DFT results

PBEsol run on TaVN2 (space group #187) finished: mass density = 11.24 g/cm3, avg. NN distance r_NN = 2.114 Å, length of lattice vector a = 2.840 Å, c lattice constant = 5.494 Å, average nearest-neighbor distance at the 6-coordinate V site = 2.088 Å
PBEsol run on Ge3P4 (space group #159) finished: mass density = 3.813 g/cm3, avg. NN distance r_NN = 2.338 Å, length of lattice vector a = 9.839 Å, c lattice constant = 7.102 Å, mean distance between the P site and its first-shell neighbors = 2.471 Å
rev-vdW-DF2 run on BAs (space group P63/mmc) finished: mass density = 3.911 g/cm3, avg. NN distance r_NN = 1.956 Å, length of lattice vector a = 3.387 Å, average nearest-neighbor distance at the 3-coordinate As site = 1.956 Å; vs experimental value: BAs (F-43m): density = 5.22 g/cm³
r²SCAN run on ordered Hf0.25Zr0.75S2 (space group #115) finished: mass density = 4.744 g/cm3, avg. NN distance r_NN = 2.535 Å, length of lattice vector a = 4.396 Å, c lattice constant = 12.84 Å, average nearest-neighbor distance at the 2-coordinate S site = 2.535 Å
PBEsol run on Cd2HgZn3Te6 (space group P3m1), P3m1 order with 10% unlike pairs finished: mass density = 6.163 g/cm3, avg. NN distance r_NN = 2.700 Å, length of lattice vector a = 4.431 Å, c lattice constant = 43.96 Å
PBE+D3(BJ) run on Ga2TeSe (space group R3m) finished: mass density = 5.287 g/cm3, avg. NN distance r_NN = 2.513 Å, length of lattice vector a = 3.938 Å, c lattice constant = 24.27 Å, average nearest-neighbor distance at the 4-coordinate Ga site = 2.548 Å
PBE run on Rb2Cs2PBr (space group R-3m) finished: mass density = 2.950 g/cm3, avg. NN distance r_NN = 3.506 Å, length of lattice vector a = 6.023 Å, c lattice constant = 29.43 Å, average nearest-neighbor distance at the 8-coordinate Br site = 3.889 Å
PBE run on WGeC2 (space group #156) finished: mass density = 9.136 g/cm3, avg. NN distance r_NN = 2.017 Å, length of lattice vector a = 3.200 Å, c lattice constant = 5.751 Å, average nearest-neighbor distance at the 4-coordinate Ge site = 2.002 Å
PBE run on Zn2Bi (space group #191) finished: mass density = 8.578 g/cm3, avg. NN distance r_NN = 2.760 Å, length of lattice vector a = 4.391 Å, c lattice constant = 3.939 Å, average nearest-neighbor distance at the 11-coordinate Zn site = 3.159 Å
PBEsol run on ordered ZrSi0.75Ge0.25 (space group #10) finished: mass density = 6.043 g/cm3, avg. NN distance r_NN = 2.722 Å, length of lattice vector a = 4.846 Å, lattice constant b = 3.910 Å, c lattice constant = 7.620 Å, lattice angle β of the conventional cell = 96.79 deg
PBEsol run on SrIr2 (space group #227), biaxial ε_∥ = -1%, (001) plane finished: mass density = 14.13 g/cm3, avg. NN distance r_NN = 2.833 Å, smallest first-neighbour distance of strontium = 3.145 Å, largest Sr–ligand distance in the first coordination shell = 3.303 Å, out-of-plane strain ε_⊥ for the (001) orientation = 1.204 %
PBE+D3(BJ) run on SnTiSSe3 (space group #156) finished: mass density = 5.309 g/cm3, avg. NN distance r_NN = 2.592 Å, length of lattice vector a = 3.655 Å, c lattice constant = 11.78 Å, average nearest-neighbor distance at the 6-coordinate Ti site = 2.530 Å
rVV10 run on SbB3P4 (space group #38) finished: mass density = 2.973 g/cm3, avg. NN distance r_NN = 1.979 Å, length of lattice vector a = 3.347 Å, lattice constant b = 14.23 Å, c lattice constant = 13.04 Å, average nearest-neighbor distance at the 3-coordinate Sb site = 2.361 Å
PBEsol run on Ru5Ni (space group #187) finished: mass density = 12.09 g/cm3, avg. NN distance r_NN = 2.579 Å, length of lattice vector a = 2.675 Å, c lattice constant = 12.50 Å, average nearest-neighbor distance at the 12-coordinate Ni site = 2.613 Å
PBEsol run on Sr2ZrTiO6 (space group #123) finished: mass density = 5.246 g/cm3, avg. NN distance r_NN = 2.134 Å, length of lattice vector a = 4.030 Å, c lattice constant = 7.998 Å, average nearest-neighbor distance at the 12-coordinate Sr site = 2.843 Å
r²SCAN run on ZrMoSi2 (space group Pmm2) finished: mass density = 6.134 g/cm3, avg. NN distance r_NN = 2.624 Å, length of lattice vector a = 3.252 Å, lattice constant b = 4.069 Å, c lattice constant = 4.979 Å, average nearest-neighbor distance at the 12-coordinate Zr site = 2.933 Å